With RPBE//r2SCAN+rVV10, we obtain for the reaction MoO2Cl2 → MoO2Cl* + Cl* on bare cubic TaN(100), distorted (1.54 nm² cell) (remark: r2SCAN+rVV10 missed its lab check on barriers; a higher saddle may lie on the way; a structure isn't fully relaxed; its electronic state is in doubt; the ideal slab's distortion is peculiar to this cell; the saddle may be that of another motion) an activation barrier from the adsorbed state of 0.90 eV and a transition-state energy relative to the separated reactants of -3.13 eV. Calculations on Li/Ta co-substituted wurtzite GaN with cation-site fractions of 8.33% Li and 8.33% Ta (stress-free, one quasi-random Ga40Li4Ta4N48 cell, single domain) with r2SCAN+rVV10 (remark: not checked against measurements) yield a piezoelectric modulus e33 of 0.87 C m⁻², a piezoelectric modulus e31 of -0.46 C m⁻², a piezoelectric modulus e15 of -0.23 C m⁻² and a piezoelectric stress constant e31,f of a clamped thin film of -0.74 C m⁻².